At the DFT (PBE) level, Mg4Cd3O7 (magnesium cadmium oxide) (R-3m) (with the lattice vectors of Mg4Zn3O7) shows an effective mass of electrons of 0.30 m_e. According to vdW-DF, SnSi3O8 (P2/m) (+0.75% uniaxial strain along [001]) has an effective mass of electrons of 0.48 m_e. At the DFT (PBEsol) level, ZrTi2O6 (zirconium titanium oxide) (C2) shows an effective mass of electrons of 1.23 m_e. At the DFT (r2SCAN) level, α-quartz SiO2 (P3221) (+0.5% biaxial strain in the (0001) plane) shows an effective mass of electrons of 0.50 m_e. In the lab, SiO2 (amorphous) shows an electron mass of 0.5 m_e (film, tunnelling effective mass, thermally grown thin oxide, Fowler-Nordheim tunnelling). At the DFT (PBE) level, HgMg3STe3 (Pmm2) (uniaxial [100] strain of +1%, laterally clamped) shows an effective mass of electrons of 0.16 m_e. At the PBEsol+U level, CdTiO3 (Imma) shows an effective mass of electrons of 0.44 m_e. At the DFT (r2SCAN) level, monoclinic Na2CO3 ((010)-plane biaxial strain: +2%) shows an effective mass of electrons of 0.61 m_e. At the DFT (PBE) level, InAlN2 (indium aluminum nitride) (P3m1) shows an effective mass of electrons of 0.14 m_e.